With r2SCAN, we obtain for NiAgIn<sub>4</sub> (space group P4/mmm, no. 123) an electronic DOS in a window of about ±0.2 eV centered on the Fermi energy of 0.343 states/eV per atom.

Calculations on Hf<sub>3</sub>PtZn<sub>2</sub> (space group P-3m1, no. 164) with r2SCAN yield an electronic DOS in a window of about ±0.2 eV centered on the Fermi energy of 0.827 states/eV per atom, an intraband plasma frequency ω<sub>p</sub> (isotropic average) of 3.495 eV, an intraband plasma energy for polarisation parallel to the basal plane of 3.478 eV, an intraband plasma frequency ω<sub>p</sub> (E ∥ c) of 3.529 eV, a (ρλ)_avg over directions of 12.84 10⁻¹⁶ Ω m² and a basal-plane ρλ of 12.61 10⁻¹⁶ Ω m².

Calculations on Sc<sub>2</sub>S (space group P-3m1, no. 164) with HSE06 yield an electronic DOS in a window of about ±0.2 eV centered on the Fermi energy of 0.792 states/eV per atom and a mean Fermi speed of 2.805 10⁵ m/s.

Calculations on TiMoS3Se (space group P3m1) with PBEsol yield an electronic DOS in a window of about ±0.2 eV centered on the Fermi energy of 0.354 states/eV per atom.

Calculations on WPt<sub>2</sub>Cu (space group P4/mmm, no. 123) (-0.75% (100) biaxial strain) with r2SCAN+SOC yield an electronic DOS in a window of about ±0.2 eV centered on the Fermi energy of 0.420 states/eV per atom, a mean Fermi speed of 5.529 10⁵ m/s, a strain energy of 2.197 meV atom⁻¹ and a mean in-plane stress σ<sub>∥</sub> (positive = tensile) of -3.451 GPa.

With TASK, we obtain for Ag (space group Fm-3m) (-2% uniaxial strain along [110]) an electronic DOS in a window of about ±0.2 eV centered on the Fermi energy of 0.240 states/eV per atom, a mean Fermi speed of 15.77 10⁵ m/s, an intraband plasma frequency ω<sub>p</sub> (isotropic average) of 9.689 eV and a (ρλ)_avg over directions of 8.492 10⁻¹⁶ Ω m². Experimentally, unstrained Ag (Fm-3m) has a plasma energy of 9.2 eV (Drude plasma energy).

With HISS, we obtain for Sr2AgO4 (space group I4/mmm) an electronic DOS in a window of about ±0.2 eV centered on the Fermi energy of 0.048 states/eV per atom.

With LDA, we obtain for ZrVSi (space group P4/nmm, no. 129) an electronic DOS in a window of about ±0.2 eV centered on the Fermi energy of 0.493 states/eV per atom.

With r2SCAN+SOC, we obtain for MgHfAs<sub>2</sub> (space group R-3m, no. 166) an electronic DOS in a window of about ±0.2 eV centered on the Fermi energy of 0.141 states/eV per atom.

Calculations on RhIn<sub>2</sub> (space group Cmc2<sub>1</sub>, no. 36) (uniaxially strained by +1.5% along [001]) with PBEsol yield an electronic DOS in a window of about ±0.2 eV centered on the Fermi energy of 0.411 states/eV per atom, a strain energy of 0.810 meV atom⁻¹ and a longitudinal stress in uniaxial tension (+) or compression (−) of 0.773 GPa.

With HSE06, we obtain for AlBAsSb (space group Pmm2, no. 25) (uniaxially strained by +4.5% along [001]) an electronic DOS in a window of about ±0.2 eV centered on the Fermi energy of 0.029 states/eV per atom.

Calculations on CoAl<sub>5</sub> (space group Pmmm, no. 47) with AM05 yield an electronic DOS in a window of about ±0.2 eV centered on the Fermi energy of 0.449 states/eV per atom.

Calculations on Mo<sub>3</sub>Rh<sub>2</sub>Pt (space group P3m1, no. 156) with HSE06 yield an electronic DOS in a window of about ±0.2 eV centered on the Fermi energy of 0.821 states/eV per atom.

With LDA (VWN), we obtain for MnFeAl<sub>2</sub> (space group P4/mmm, no. 123) (under biaxial strain of +2% in the (100) plane, other dimensions fixed) an electronic DOS in a window of about ±0.2 eV centered on the Fermi energy of 0.884 states/eV per atom, a mean Fermi speed of 2.512 10⁵ m/s, a spin polarization around the Fermi energy of -45.49 % and a largest single-site spin moment (m<sub>max</sub>) of 2.209 μB.

Calculations on YPt<sub>2</sub>Al (space group R-3m, no. 166) with SCAN yield an electronic DOS in a window of about ±0.2 eV centered on the Fermi energy of 0.461 states/eV per atom and a mean Fermi speed of 6.502 10⁵ m/s.

Calculations on VPtGe (space group P2<sub>1</sub>/m, no. 11) with PBEsol yield an electronic DOS in a window of about ±0.2 eV centered on the Fermi energy of 0.515 states/eV per atom, a Voigt–Reuss–Hill shear modulus of 81.49 GPa, a Hill-averaged Young's modulus of 215.9 GPa, a Hill-averaged Poisson ratio of 0.325, a longitudinal acoustic velocity (polycrystalline average) of 5.038 km s⁻¹ and a v<sub>t</sub> (polycrystal) of 2.565 km s⁻¹.

Calculations on Cr3Ge (space group Pm-3n) (-1% biaxial strain in the (001) plane) with r2SCAN yield an electronic DOS in a window of about ±0.2 eV centered on the Fermi energy of 0.722 states/eV per atom, a strain energy of 4.042 meV atom⁻¹ and a mean in-plane stress σ<sub>∥</sub> (positive = tensile) of -5.643 GPa.

Calculations on SrScAs (space group P4/nmm) with LAK yield an electronic DOS in a window of about ±0.2 eV centered on the Fermi energy of 0.639 states/eV per atom.

With r2SCAN, we obtain for NbWIrCu (space group Pmm2, no. 25) an electronic DOS in a window of about ±0.2 eV centered on the Fermi energy of 0.589 states/eV per atom, a mean Fermi speed of 4.487 10⁵ m/s, an intraband plasma frequency ω<sub>p</sub> (isotropic average) of 5.143 eV and a (ρλ)_avg over directions of 10.07 10⁻¹⁶ Ω m².

Calculations on BaZn<sub>2</sub>Ge<sub>2</sub> (space group Fmmm, no. 69) with PBEsol (remark: doubtful: it relaxed to a cell whose proportions differ from the given one's by over 8%) yield an electronic DOS in a window of about ±0.2 eV centered on the Fermi energy of 0.210 states/eV per atom, an intraband plasma frequency ω<sub>p</sub> (isotropic average) of 3.534 eV, an intraband plasma energy for polarisation parallel to the basal plane of 3.823 eV, an intraband plasma frequency ω<sub>p</sub> (E ∥ c) of 2.870 eV, a (ρλ)_avg over directions of 31.25 10⁻¹⁶ Ω m² and a basal-plane ρλ of 27.68 10⁻¹⁶ Ω m².

Calculations on AgB (space group R-3m, no. 166) with PBEsol yield an electronic DOS in a window of about ±0.2 eV centered on the Fermi energy of 0.279 states/eV per atom.

With r2SCAN, we obtain for In<sub>5</sub>NAs<sub>3</sub>Sb (space group R3m, no. 160) (pressure: 1 GPa) an electronic DOS in a window of about ±0.2 eV centered on the Fermi energy of 0.083 states/eV per atom.

With optPBE-vdW, we obtain for ZrPt2S2Te4 (space group P3m1) (at 0.5 GPa) an electronic DOS in a window of about ±0.2 eV centered on the Fermi energy of 0.457 states/eV per atom.

Calculations on TaSe<sub>2</sub> (space group R-3m, no. 166) (uniaxially strained by -0.75% along [11-20]) with rSCAN yield an electronic DOS in a window of about ±0.2 eV centered on the Fermi energy of 0.521 states/eV per atom and a mean Fermi speed of 5.139 10⁵ m/s.